Simulation summary

Na2LaYF8 (sodium lanthanum yttrium fluoride) (space group I-4m2) was studied in r²SCAN, where its Bader volume averaged over Na sites equals 8.3 Å3, its Bader volume averaged over La sites equals 17.7 Å3, its Bader volume averaged over Y sites equals 12.0 Å3 and its Bader volume averaged over F sites equals 15.2 Å3.
Experiment gives GaAs (F-43m) a band gap of 1.4 eV (300 K). wurtzite GaAs was studied in GW (G0W0@r2SCAN), where its computed energy gap equals 1.45 eV.